Calculations on an O atom (bonded to 2 In and 1 Zn; to 3 In and 1 Zn without the defect; 2.44 Å from the defect) at an O vacancy holding one H (charge +1; as H on metal; the missing O was bonded to 2 In and 1 Zn; nearest metals Zn at 1.8 Å, In at 2.1 Å, Zn at 2.7 Å, In at 2.7 Å and Zn at 2.9 Å) in amorphous In-Zn oxide (In:Zn = 1:3) with HSE06 on r2SCAN geometries (remark: such values missed their lab check; a learned potential made the glass; includes a lasting rearrangement of the glass) yield a ¹⁷O C_Q of 4.01 MHz. Calculations on an O atom (bonded to 1 Ga and 2 Zn; 3.46 Å from the defect) at interstitial H (charge -1; as a hydroxyl; nearest metals Zn at 2.5 Å, Ga at 2.6 Å, Ga at 2.6 Å, Zn at 2.7 Å and In at 3.0 Å) in InGaZnO₄ in the amorphous state with LAK on r2SCAN geometries (remark: such values missed their lab check; a learned potential made the glass; it may ionize in a larger cell; metals trap two of the electrons, and in HSE06 such forms are almost never as stable as charge +1; includes a lasting rearrangement of the glass; the sign means little, as η is near 1) yield a ¹⁷O C_Q of -2.52 MHz. With LAK on r2SCAN geometries, we obtain for an O atom (bonded to 3 Ga; 3.25 Å from the defect) at an O vacancy (charge 0; the missing O was bonded to 3 Ga; nearest metals Ga at 1.6 Å, Ga at 1.6 Å, Ga at 1.9 Å, Ga at 3.4 Å and Ga at 3.5 Å) in Ga₂O₃ in the amorphous state (remark: such values missed their lab check; a learned potential made the glass) a ¹⁷O C_Q of 4.93 MHz. With LAK on r2SCAN geometries, we obtain for an O atom (bonded to 2 In and 2 Zn; 3.47 Å from the defect) at an O vacancy holding one H (charge +1; as H on metal; the missing O was bonded to 2 Ga and 1 Zn; nearest metals Ga at 1.9 Å, Zn at 1.9 Å, Ga at 2.4 Å, Ga at 2.4 Å and Ga at 3.4 Å) in amorphous In-Ga-Zn oxide (In:Ga:Zn = 2:1:1) (remark: such values missed their lab check; a learned potential made the glass; the sign means little, as η is near 1) a ¹⁷O C_Q of -1.16 MHz. With HSE06 on r2SCAN geometries, we obtain for an O atom (bonded to 2 In and 2 Ga; 2.72 Å from the defect) at an O vacancy (charge 0; the missing O was bonded to 1 In and 2 Ga; nearest metals Ga at 1.7 Å, Ga at 1.7 Å, In at 2.5 Å, In at 2.9 Å and Ga at 3.2 Å) in amorphous In-Ga oxide (In:Ga = 1:1) (remark: such values missed their lab check; a learned potential made the glass) a ¹⁷O C_Q of -1.02 MHz. Calculations on an O atom (bonded to 3 In; 2.04 Å from the defect) at interstitial H (charge -1; as a hydroxyl; nearest metals In at 2.7 Å, In at 2.7 Å, In at 2.8 Å, In at 3.0 Å and In at 3.1 Å) in In₂O₃ in the amorphous state with r²SCAN (remark: such values missed their lab check; a learned potential made the glass; it may ionize in a larger cell; metals trap two of the electrons, and in HSE06 such forms are almost never as stable as charge +1) yield a ¹⁷O C_Q of 4.00 MHz and a ηQ of 0.21. With LAK on r2SCAN geometries, we obtain for an O atom (bonded to 3 In and 1 Ga; 2.88 Å from the defect) at an O vacancy holding one H (charge +1; as H on metal; the missing O was bonded to 2 In, 1 Ga and 1 Zn; nearest metals Zn at 1.9 Å, In at 2.2 Å, Ga at 2.4 Å, In at 2.6 Å and Zn at 3.1 Å) in amorphous 2:1:2 indium-gallium-zinc oxide (remark: such values missed their lab check; a learned potential made the glass) a ¹⁷O C_Q of -1.06 MHz. Calculations on an O atom (bonded to 3 In at 2.00 to 2.09 Å) in amorphous ternary oxide containing indium and zinc in a mole ratio of 5 to 1 (quenched sample no. 2, free of defects) with HSE06 on r2SCAN geometries (remark: such values missed their lab check; a learned potential made the glass) yield a ¹⁷O C_Q of 4.69 MHz. With r²SCAN, we obtain for an O atom (bonded to 2 Ga and 1 Zn; 3.15 Å from the defect) at an O vacancy (charge +2; the missing O was bonded to 3 Ga; nearest metals Ga at 2.3 Å, Ga at 2.3 Å, Ga at 2.6 Å, Ga at 2.8 Å and Ga at 3.5 Å) in amorphous ternary oxide containing gallium and zinc in a mole ratio of 5 to 1 (remark: such values missed their lab check; a learned potential made the glass) a ¹⁷O C_Q of 4.27 MHz and a ηQ of 0.73. With HSE06 on r2SCAN geometries, we obtain for an O atom (bonded to 4 In; 3.06 Å from the defect) at an O vacancy (charge 0; the missing O was bonded to 4 In; nearest metals In at 1.9 Å, In at 2.1 Å, In at 2.3 Å, In at 2.3 Å and In at 3.4 Å) in amorphous 10:1:1 indium-gallium-zinc oxide (remark: such values missed their lab check; a learned potential made the glass) a ¹⁷O C_Q of 2.18 MHz. Calculations on an O atom (bonded to 3 In and 1 Ga at 1.95 to 2.51 Å) in amorphous In-Ga oxide (In:Ga = 3:1) (defect-free, quenched sample 4) with LAK on r2SCAN geometries (remark: such values missed their lab check; a learned potential made the glass) yield a ¹⁷O C_Q of 3.52 MHz. With r²SCAN, we obtain for an O atom (bonded to 1 Ga and 2 Zn; to 1 In, 1 Ga and 2 Zn without the defect; 2.91 Å from the defect) at interstitial H (charge -1; as H on metal; nearest metals Zn at 1.6 Å, Zn at 1.6 Å, In at 2.7 Å, Zn at 3.1 Å and Zn at 3.2 Å) in amorphous 1:3:6 indium-gallium-zinc oxide (remark: such values missed their lab check; a learned potential made the glass; usually not the lowest form at this charge; includes a lasting rearrangement of the glass) a ¹⁷O C_Q of 3.70 MHz and a ηQ of 0.58. With HSE06 on r2SCAN geometries, we obtain for an O atom (bonded to 1 Ga and 3 Zn; 2.82 Å from the defect) at an O vacancy (charge 0; the missing O was bonded to 1 Ga and 2 Zn; nearest metals Zn at 1.4 Å, Ga at 1.5 Å, Zn at 2.2 Å, Ga at 3.2 Å and Ga at 3.5 Å) in amorphous ternary oxide containing gallium and zinc in a mole ratio of 1 to 2 (remark: such values missed their lab check; a learned potential made the glass) a ¹⁷O C_Q of -2.23 MHz. With HSE06 on r2SCAN geometries, we obtain for an O atom (bonded to 3 Ga; to 1 In and 3 Ga without the defect; 3.55 Å from the defect) at an O vacancy (charge +2; the missing O was bonded to 1 In and 2 Ga; nearest metals Ga at 1.7 Å, Ga at 1.9 Å, In at 2.2 Å, In at 3.2 Å and Ga at 3.5 Å) in amorphous ternary oxide containing indium and gallium in a mole ratio of 1 to 2 (remark: such values missed their lab check; a learned potential made the glass) a ¹⁷O C_Q of 5.07 MHz. With HSE06 on r2SCAN geometries, we obtain for an O atom (bonded to 2 In and 1 Ga; 3.05 Å from the defect) at an O vacancy holding two H (charge +2; as one H on metal and a hydroxyl; the missing O was bonded to 2 In, 1 Ga and 1 Zn; nearest metals Ga at 1.8 Å, In at 2.2 Å, Zn at 2.5 Å, In at 2.5 Å and In at 3.6 Å) in amorphous 2:3:1 indium-gallium-zinc oxide (remark: such values missed their lab check; a learned potential made the glass) a ¹⁷O C_Q of 6.48 MHz. Calculations on an O atom (bonded to 1 Ga and 2 Zn; to 1 Ga and 3 Zn without the defect; 2.65 Å from the defect) at an O vacancy holding one H (charge -1; as H on metal; the missing O was bonded to 1 In, 1 Ga and 2 Zn; nearest metals Zn at 1.6 Å, In at 1.6 Å, Zn at 2.1 Å, Zn at 2.4 Å and Ga at 2.9 Å) in amorphous 1:1:4 indium-gallium-zinc oxide with LAK on r2SCAN geometries (remark: such values missed their lab check; a learned potential made the glass; it may ionize in a larger cell; metals trap two of the electrons, and in HSE06 such forms are almost never as stable as charge +1) yield a ¹⁷O C_Q of -2.71 MHz.